crystal  space group  case  experimental value  theory  remark  result
monoclinic Sc4SbTeSeS  P2/m, no. 10  -  -  LDA  -  average DOS within approximately ±0.4 eV of the Fermi level 0.468 states/eV per atom; highest phonon frequency at q = 0 for the cell used in the calculation 342.6 cm⁻¹
rhombohedral Zn4HgS2Te3  R3m, no. 160  -  -  HISS  -  computed largest energy gap near the Fermi level 0.553 eV; computed E_gap (HOMO-LUMO) 0.553 eV
Pb5Cd2Se2Te5  Cm  -  -  HSE  -  computed largest energy gap near the Fermi level 0.632 eV; computed E_gap (HOMO-LUMO) 0.632 eV
orthorhombic BiIO4  Pca21, no. 29  P atom occupying an O lattice site (site 2 of 4), site fraction 1/16  undoped BiIO4 (orthorhombic, Pca21): optical gap 3.13 eV (powder, 298 K, indirect, UV-vis diffuse reflectance)  HSE06+D3(BJ)  doubtful  computed largest energy gap near the Fermi level 0.981 eV
PbSnTe2  R-3m  (11-20) surface, 4.5 Å film  -  PET-OMat-S (machine-learned potential)  -  specific surface energy 0.1 J/m²
cubic ZnPdRhFe  F-43m, no. 216  -  -  r²SCAN+rVV10  -  net magnetic moment μ 1.0 μ_B/atom
rhombohedral Sc3S2 (0001)  R-3c, no. 167  5.8 Å slab  -  GGA-PBEsol  -  specific surface energy 1.3 J/m²
SnV8  -  (101)-oriented slab, ≈12-Å-thick layer, film plane {310} in the underlying cubic frame, outermost Sn exchanged for Pb  -  GGA-PBEsol  -  ⟨d_NN⟩ 2.426 Å; thickness excluding van der Waals radii 9.980 Å; substituent–host nearest-neighbor distance in the film 2.782 Å
tetragonal MnTaTi2 (110)  P4/mmm, no. 123  16.8 Å slab  -  GGA-PBEsol  -  specific surface energy 2.4 J/m²
tetragonal In2AgAu7Sb2  I4/mmm, no. 139  Bi atom occupying a Sb lattice site, site fraction 1/4  -  GGA-PBEsol  -  substitutional energy 0.1 eV
hexagonal CrMo2VN4  P-6m2, no. 187  -  -  HSE  -  computed bandgap 0.0 eV
WMoSeTe3  -  neutral Te vacancy (site 1 of 3) in a sheet, 36-atom cell  -  rMS-RPBEl  -  computed largest energy gap near the Fermi level 0.928 eV; computed E_gap (HOMO-LUMO) 0.928 eV
monoclinic CrPO4F  C2/c, no. 15  neutral Cr-on-P antisite defect, 28 atoms/cell  -  r²SCAN  -  total spin moment m_s of the cell 9 Bohr magnetons; largest atomic spin magnetic moment 2.022 Bohr magnetons
rhombohedral Ti2GeN  R-3m, no. 166  Si atom occupying a Ge lattice site, site fraction 1/7  -  GGA-PBEsol  -  substitutional energy 0.1 eV
Ge2Sb2SeTe4  Cm  (010) surface, 5.9 Å film  -  r²SCAN  -  specific surface energy 0.1 J/m²
LaPd2GaGe  P4/nmm  (100) surface, 4.3 Å film  -  GGA-PBEsol  -  electron work function 3.8 eV
orthorhombic HfTi3CN3  Amm2, no. 38  neutral C self-interstitial, 32 atoms/cell  -  HSEsol  -  average DOS within approximately ±0.4 eV of the Fermi level 0.265 states/eV per atom
monoclinic RuNb4  C2/m, no. 12  -  -  r²SCAN  -  minimum nearest-neighbour distance 2.674 Å
tetragonal Co4RhTi5 (101)  P4/mmm, no. 123  11.5 Å slab  -  BEEF-vdW  doubtful  electron work function 4.2 eV
tetragonal IrBa2O4  I4/mmm, no. 139  In atom occupying an Ir lattice site, site fraction 1/5  -  LDA  -  average DOS within approximately ±0.4 eV of the Fermi level 0.423 states/eV per atom
Co2FeSi  Fm-3m  Zn substituting for Co, 1 in 16  -  GGA-PBEsol  -  average DOS within approximately ±0.4 eV of the Fermi level 1.059 states/eV per atom; degree of spin polarisation around E_F -65.54 %; total spin moment m_s of the cell 40.41 Bohr magnetons; largest atomic spin magnetic moment 2.711 Bohr magnetons
trigonal NbTa2Hf3C6  P3m1, no. 156  vanadium atom occupying a Ta lattice site (site 1 of 2), site fraction 1/6  -  OFR2  -  average DOS within approximately ±0.4 eV of the Fermi level 0.268 states/eV per atom
monoclinic Mo8NiCr7B8  Cm, no. 8  -  -  HISS  -  computed bandgap 0.0 eV
cubic Cr4MnMgSe8  F-43m, no. 216  neutral vacancy on the Cr sublattice, 28 atoms/cell  -  r²SCAN  -  avg. 1NN radial relaxation around the defect (+ outward, − inward) 0.088 Å; maximum host-atom displacement 0.122 Å
monoclinic Bi2STeI2  Pm, no. 6  nanosheet, thickness 1 layer  -  HSE06+D3  -  computed smallest direct gap 2.414 eV
trigonal Ga4NP2Sb (11-20)  P3m1, no. 156  9.5 Å slab  -  SOGGA  doubtful: it includes the strain energy of another functional's geometry  specific surface energy 0.1 J/m²
CuC2NH2Br  -  Te substituting for Br in a sheet, 25% Te  -  MGGAC  doubtful  ionization energy 4.4 eV
bridgmanite (magnesium metasilicate)  Pnma, no. 62  Sn atom occupying a Si lattice site, Sn doping level: 25%  undoped MgSiO3 (enstatite, Pbca): band gap 8.8 eV (300 K, normal-incidence specular reflectance)  GW (G0W0@r²SCAN)  -  computed largest energy gap near the Fermi level 7.129 eV; computed E_gap (HOMO-LUMO) 7.129 eV
hexagonal CuNbMg14  P-6m2, no. 187  neutral vacancy on the Mg sublattice (next to 2 Cu and 10 Mg), 48 atoms/cell  -  mTASK  -  average DOS within approximately ±0.4 eV of the Fermi level 0.348 states/eV per atom
Sr3FeN3  P63/m  Bi substituting for Sr, 1 in 12  -  HSE  -  average DOS within approximately ±0.4 eV of the Fermi level 0.047 states/eV per atom; degree of spin polarisation around E_F -14.31 %; total spin moment m_s of the cell 1 Bohr magnetons; largest atomic spin magnetic moment 1.969 Bohr magnetons
IrCo2Al  P4/mmm  (110) surface, 3.7 Å film  -  HSE  -  computed bandgap 0.0 eV
K2SnHfSe4  P2/m  neutral Sn vacancy, 32-atom cell, from the pure elements  -  MACE-MPA-0 (machine-learned potential)  -  formation energy 0.9 eV